Computed values

At the rev-vdW-DF2 level, the surface reaction Ni(CH3)Cl* + H* → NiCl* + CH4* on the Al-terminated Ni2Al3(10-11) surface (remark: the saddle is only one stage's, and another may be higher; DFT didn't follow the whole path) shows a breaking Ni-C bond distance at the TS of 2.04 angstrom, a C-H separation at the saddle point for the nascent bond of 1.62 angstrom, an imaginary frequency of the transition state (magnitude, rigid slab) of 938 cm⁻¹, a q_Bader(ads) at the TS of -2.07 e and a ZPE correction to the forward barrier of 0.03 eV.
According to rev-vdW-DF2, the reaction Ni(tmeda)(CH3)Cl* → Ni(tmeda)Cl* + CH3* on Ni(111) (tmeda: tetramethylethylenediamine) (remark: the barrier may be far too high, as the path may not begin at the reactant's lowest pose; the saddle is mainly another motion than the bond's breaking; further bonds break past the saddle) has a breaking Ni-C bond distance at the TS of 1.91 angstrom, an imaginary frequency of the transition state (magnitude, rigid slab) of 35 cm⁻¹, a q_Bader(ads) at the TS of 0.01 e and a ZPE correction to the forward barrier of 0.00 eV.
At the rev-vdW-DF2 level, the reaction NiCp(NO)* → Ni(NO)* + (Cp)* on Ni-terminated δ-Ni2Si(100) (axes b < a < c) precovered with 5.7 CH3 per nm² (lateral cell area: 1.05 nm²) (remark: the layer rearranges into a higher form than its reference, and a lower one may exist) shows a breaking Ni-C bond distance at the TS of 2.56 angstrom, an imaginary frequency of the transition state (magnitude, rigid slab) of 77 cm⁻¹, a q_Bader(ads) at the TS of -0.20 e and a ZPE correction to the forward barrier of -0.06 eV.